crystal & symmetry & system & theory & result \\
\hline
LaRhSb2 & No. 129 & - & r²SCAN+D3(BJ) & heat of formation -0.96 eV per atom \\
VPt14Ni & No. 123 & neutral Va_Pt (site 4 of 5), 32-atom supercell & DFT (PBEsol) & density of electronic states g(E) within roughly 0.4 eV on either side of the Fermi level 1.247 states/eV per atom; near-EF spin polarization -5.05 %; M_tot per cell 1.907 Bohr magnetons; maximum local spin moment 0.524 Bohr magnetons \\